Calculated properties

Ru5Ti4Ge in #123, (101) slab, film thickness 9.0 Å by PBEsol -> electron work function 3.75 eV
Ni4ZnO5 in Immm, (001) surface, 7.3 Å film by HSE06 (remark: not the ground state) -> ionisation energy 4.77 eV